intermetallic AuAg<sub>14</sub>Bi (space group Amm2), neutral interstitial O atom, 32-atom cell, from the pure elements by SCAN+rVV10 (remark: doubtful: it includes the strain energy of another functional's geometry) → ΔE<sub>f</sub> -0.24 eV
intermetallic UNi<sub>2</sub>Al<sub>3</sub> (space group Cmmm), neutral Ni on the U site, 36-atom cell, from the pure elements by rVV10 (remark: doubtful: it includes the strain energy of another functional's geometry) → ΔE<sub>f</sub> 2.75 eV
intermetallic Ta<sub>3</sub>Ru (space group Fm-3m), neutral Ta on the Ru site, 32-atom cell, Ru-rich by HSE06 (remark: doubtful: it includes the strain energy of another functional's geometry) → ΔE<sub>f</sub> 0.90 eV
intermetallic CoNi<sub>2</sub>CuAl<sub>4</sub> (space group P4mm), neutral Ni vacancy (site 2 of 2), 32-atom cell, from the pure elements by r²SCAN → ΔE<sub>f</sub> 1.19 eV
tantalum tungsten molybdenum selenide (TaW<sub>2</sub>MoSe<sub>8</sub>) (space group P-6m2), neutral Se vacancy (site 1 of 4), 36-atom cell, from the pure elements by r²SCAN+rVV10 → ΔE<sub>f</sub> 3.31 eV
intermetallic Ti<sub>2</sub>NbCo<sub>2</sub>Al<sub>3</sub> (space group Pmm2), neutral Nb on the Al site (next to 4 Al, 2 Nb and 6 Ti), 32-atom cell, from the pure elements by PBEsol → ΔE<sub>f</sub> 0.64 eV
WMoGeSi<sub>3</sub> (space group P4/mmm), neutral Si vacancy (next to 1 Ge, 4 Mo, 4 Si and 1 W), 48-atom cell, from the pure elements by r²SCAN+SOC (remark: doubtful: it includes the strain energy of another functional's geometry) → ΔE<sub>f</sub> 2.64 eV
indium gallium nitride (In<sub>2</sub>GaN<sub>3</sub>) (space group R3), neutral In vacancy (site 1 of 2), 24-atom cell, from the pure elements by r²SCAN → ΔE<sub>f</sub> 5.94 eV